Crystal; Space group; System; Functional; Remark; Isotropic ¹⁷⁷Hf hyperfine coupling a [MHz]; Axial ¹⁷⁷Hf hyperfine coupling b (A∥ = a + 2b) [MHz]
monoclinic HfO2; P21/c; interstitial O, charge +1, spin 1/2, about C1 symmetry, nucleus: Hf with 8 O at 2.04 to 2.77 Å, 2.77 Å from the atom with the most spin; HSE06; the isotropic part lacks core polarization; 4.39; 1.69